Simulation summary

HISS run on monoclinic hafnium oxide (space group No. 14), Zr_Hf–Vac_O center, O site with 4 Hf ligands, mean bond length 2.20 Å, net spin moment 1 μB when the charge is -1 and 0 μB when it is -2 (remark: the spin is unsure; the host also self-traps holes; such values missed their lab check) finished: Eem for hole capture at q = -2 (vertical, if radiative) = 5.61 eV